DFT results

Q: What does r2SCAN meta-GGA give for NaO₆Pb₂Ru [P2₁/c]?
A: The E_f is -1.25 eV per atom.

Task: estimate the SCAN+rVV10 result for Al substituting for Si in TiNi2Si2 [I4/mmm] (25% Al).
Answer: density of states within about 0.4 eV of the Fermi energy 0.702 states/eV per atom

Q: What does DFT (PBEsol) give for BiO₈SbY₂ [Cmmm]?
A: The lattice parameter a is 6.900 Å, the unit-cell parameter b is 7.214 Å and the c lattice constant is 6.650 Å.

Q: What does vdW-DF-C09 give for the (001) surface of Al₂IrLa [Cmcm] (14.6 Å thick film)?
A: The electron work function is 3.59 eV.

Q: What does HSE06 hybrid DFT give for the (101) surface of V5Se4 [I4/m] (9.2 Å film) (remark: doubtful: it includes the strain energy of another functional's geometry)?
A: The E_surf is 1.34 J m-2.

Q: What does MVS give for a two-dimensional structure of H₂LiN [C2/c] (2-layer stack)?
A: The harmonic average of the effective mass of holes over crystal directions is 1.046 m0.

Q: What does HSE06 hybrid DFT give for the (100) surface of LaSc₂Y₂ [P4/mbm] (9.1 Å thick film)?
A: The electron work function is 3.27 eV.

Task: estimate the optPBE-vdW result for the (010) surface of Hf₂RuSi₂ [C2/m] (8.0 Å thick film).
Answer: electron work function 4.53 eV

Q: What does r2SCAN meta-GGA give for BaSrAg2Au2Sn2Se8 [P2]?
A: The harmonic average of the effective mass of holes over crystal directions is 0.391 m0 and the ΔE_mix vs. C2 BaAgAuSnSe₄ and C2 SrAgAuSnSe₄ is 0.460 meV per atom.

Task: estimate the PET-MAD-S 1.6 (machine-learned potential) result for the (112̄0) surface of Bi₂Li₄Sr [R3̄m] (4.8 Å thick film).
Answer: E_surf 0.57 J m-2

Q: What does DFT (PBEsol) give for a two-dimensional structure of Ge₂SeTe (remark: doubtful)?
A: The electron affinity (EA) is 3.55 eV.

Q: What does vdW-DF3-opt2 give for a two-dimensional structure of Cl₂O₄Sr [Ccce] (2-layer stack)?
A: The valence band maximum below the vacuum level is 4.81 eV.

Task: estimate the rev-vdW-DF2 result for LaPt₄Zn₆ [P6̄m2].
Answer: density of states within about 0.4 eV of the Fermi energy 0.359 states/eV per atom

Task: estimate the r2SCAN+SOC result for the (112̄0) surface of BaCu [R3̄m] (6.6 Å thick film).
Answer: density of states within about 0.2 eV of the Fermi energy 0.716 states/eV per atom

Q: What does r2SCAN meta-GGA give for CaMg8 [I4/mmm]?
A: The density of states within about 0.4 eV of the Fermi energy is 0.453 states/eV per atom.

Q: What does PET-OMat-S (machine-learned potential) give for Co₈LiSi₄Ti₃ [Pm3̄m]?
A: The v_t (polycrystal) is 3.904 km/s and the elastic Debye temperature θ_D is 573.6 K.

Task: estimate the HSE06 hybrid DFT result for a neutral Naᵢ center in AsBr₆Cs₂Na [Fm3̄m] (30-atom host supercell, chemical potentials taken from the elemental phases) (remark: doubtful: it includes the strain energy of another functional's geometry).
Answer: defect formation energy 0.15 eV

Task: estimate the DFT (PBEsol) result for ClI₄Rb₅ [Immm].
Answer: E_f -1.71 eV per atom

Q: What does SCAN+rVV10 give for CaIrAl6 [P4/mmm]?
A: The density of states within about 0.4 eV of the Fermi energy is 0.345 states/eV per atom.

Q: What does SG4 give for the (0001) surface of AgAl₄Cu₂ [R3̄m] (15.3 Å thick film)?
A: The electron work function is 3.94 eV.

Task: estimate the r2SCAN-L result for Ge₇Sn [P4̄m2].
Answer: theoretical highest occupied to lowest unoccupied eigenvalue gap 0.000 eV

Task: estimate the HSE06 hybrid DFT result for Mo₄Si₁₀V [I4/mmm].
Answer: density of states within about 0.4 eV of the Fermi energy 0.154 states/eV per atom

Q: What does HISS give for the (010) surface of BaYCuSe3 [P21/m] (6.1 Å film)?
A: The theoretical energy band gap is 2.22 eV.

Task: estimate the r2SCAN meta-GGA result for the (112̄0) surface of 2H-CuO₂Y [P6₃/mmc] (7.0 Å thick film).
Answer: valence band maximum below the vacuum level 4.01 eV